Calculations on wurtzite SiGe (P63mc) with DFT-PBEsol (remark: doubtful: it includes the strain energy of another functional's geometry) yield a total energy with respect to the Pm structure of 2.91 meV/atom.

Calculations on wurtzite GeC (P63mc) with rSCAN (remark: doubtful: it includes the strain energy of another functional's geometry) yield a total energy with respect to the Pm structure of -456.4 meV/atom.